{"formula": "Zr2TiSnS5Se3", "case": "atomically thin sheet", "xc": "DFT-PBE", "remark": "doubtful: it includes the strain energy of another functional's geometry", "energy of mixing from Zr2Sn2S5Se3 and Zr2Ti2S5Se3 as such sheets [meV/atom]": 10.82}